DFT results

crystal  space group  case  method  result
aluminium nitride (AlN)  -  Tc$_\text{Al}$, spin magnetic moments of 1 and 0 μB in charge states +1 and 0, respectively  HISS  mass-weighted structural difference ΔQ = (Σ m$_i$ ΔR_i²)^½ between charge states +1 and 0 1.24 amu^½ Å; largest atomic displacement between the +1 and 0 charge states 0.10 Å
4H-carborundum  P6$_3$mc  Cl$_\text{C}$–F$_\text{i}$ center, k configuration on the C sublattice, M(q = +2) = 0 μ_B, M(q = +1) = 1 μ_B  r²SCAN  mass-weighted structural difference ΔQ = (Σ m$_i$ ΔR_i²)^½ between charge states +2 and +1 1.54 amu^½ Å; largest atomic displacement between the +2 and +1 charge states 0.24 Å